Calculated properties

Crystal	System	Theory	Remark	Interlayer spacing between the last cation layer of the film and the first electrode layer [Å]	First-layer buckling of the electrode [Å]	Electrode Bader charge (half nearest the interface) [e/nm²]	Average net Bader charge of the outermost O in the film [e]	Maximum height of the film's O atoms above its outermost cation plane [Å]
shorted capacitor with N-ended TiN(111) electrodes on both sides of monoclinic (P21/c) ZrO₂ (001)	8 cation planes thick, clamped to the polar phase's lattice, twofold axis a along the polar phase's long axis, rock-salt TiN strained to fit the film, abrupt single-domain model, at the narrower of its two interfaces	r2SCAN+rVV10	not checked against measurements; the film didn't stay uniform, so its phase and any polarization are only the starting ones; an electrode reconstructed; the film reconstructed here	2.54	0.34	-0.43	-1.27	1.11
MFM capacitor at 0 V (ferroelectric: tetragonal P4mm BaTiO₃ (001), both electrodes: Pt (001))	17 cation planes thick, ending in TiO2, fcc Pt strained to fit the film, abrupt single-domain model, with Al in place of all the outermost cations at its top interface, polarized toward the top interface, reached by spontaneous reversal from the opposite polarity, at the interface that the polarization points away from	r2SCAN+rVV10	not checked against measurements	2.14	0.00	0.36	-1.14	0.03